First-principles data

clean Si(001)-2×1, with one Ge atom just under the site, reaction PH3(g) → PH2* + H* (dissociative adsorption) at the two atoms of one dimer (bare Si and bare Si), 2.36 nm² cell / transition-state theory on RPBE//r²SCAN+rVV10 (remark: r2SCAN+rVV10 missed its lab check on barriers) / log10 of the rate in s⁻¹ per unoccupied site for gas-phase reactant at 1 Torr crossing the barrier at 600 °C: 2.3 / log10 of the rate in s⁻¹ per unoccupied site for gas-phase reactant at 1 Torr crossing the barrier at 800 °C: 2.4 / log10 of the rate in s⁻¹ per unoccupied site for gas-phase reactant at 1 Torr crossing the barrier at 1000 °C: 2.5 / lg(k/s⁻¹), adsorbed state → TS, at 400 °C: 8.1 / lg(k/s⁻¹), adsorbed state → TS, at 600 °C: 9.2 / lg(k/s⁻¹), adsorbed state → TS, at 800 °C: 9.8
BH adlayer on the Mo(110) surface, surface cell area 1.12 nm² / r²SCAN+rVV10//rev-vdW-DF2 (remark: at best metastable in rev-vdW-DF2) / mean reaction energy per adsorbate for forming the adlayer from BH3(g) and H2(g), at 23.2 nm⁻²: -1.46 eV